## Sc4As3Se [No. 65]
DFT (r2SCAN) results
volume: 20.5 Å³/atom

## Pt3ZnO7 [No. 10]
r2SCAN+U results
magnetic moment: 0.00 μB/atom

## TaNaO2 [No. 194], temperature: 300
Boltzmann equation in r2SCAN results
mean lattice thermal conductivity in r2SCAN at 300 K: 46.3 W/(m K)
lattice thermal conductivity in its worst direction at 300 K by the Boltzmann equation in r2SCAN: 7.11 W/(m K)
ratio of the best direction's lattice thermal conductivity to the worst's at 300 K by the Boltzmann equation in r2SCAN: 9.27
mean width of the phonons, as a share of their frequency, at 300 K by the Boltzmann equation in r2SCAN: 0.90 %
share of the lattice thermal conductivity that is tunnelling between modes at 300 K by the Boltzmann equation in r2SCAN: 0.00 %

## ZnGa2SiN4 [I-4], (110) surface
DFT (r2SCAN) results
surface energy: 3.21 J/m2